* BeAs2O6 (C2/c), (110) surface, against: GaAs: band alignment (HSE06, as a correction to r²SCAN+rVV10) HSE06 conduction band offset relative to GaAs for the most stable surface -1.77 eV, VBO for holes coming from GaAs (HSE06, most stable face) 5.48 eV, HSE06 limiting barrier height for carriers from GaAs -1.77 eV